Simulation summary

Within rev-vdW-DF2, solid Rh2(C3H3N2)2(CO)4 (C3H3N2 has SMILES c1cn[n-]c1) (molecular solid, orthorhombic Pnma, 4 formula units per unit cell) is found to have a mean Rh-C bond length of 1.851 Å, a mean Rh-N bond length of 2.069 Å, a shortest intermolecular C-C contact of 3.25 Å, a shortest intermolecular O-H contact of 2.48 Å, a shortest intermolecular O-O contact of 2.91 Å and a shortest intermolecular Rh-C contact of 3.87 Å. solid Rh(cod)(C5H5) (molecular crystal, space group P21/c, 4 formula units per primitive cell, hypothetical packing copied from the Co analogue) was studied in rev-vdW-DF2, where its mean Rh-C bond length equals 2.196 Å, its shortest intermolecular C-H contact equals 2.58 Å, its shortest intermolecular H-H contact equals 2.16 Å, its shortest intermolecular C-C contact equals 3.52 Å and its shortest intermolecular Rh-C contact equals 4.13 Å. solid Rh(C6H10)(C5H5) (C6H10 has SMILES C=C(C)C(=C)C) (molecular solid, P21/c, 4 f.u. per primitive cell, assumed isostructural with the cobalt analogue) was studied in rev-vdW-DF2, where its mean Rh-C bond length equals 2.186 Å, its shortest intermolecular C-H contact equals 2.73 Å, its shortest intermolecular H-H contact equals 2.19 Å, its shortest intermolecular C-C contact equals 3.60 Å and its shortest intermolecular Rh-C contact equals 4.04 Å.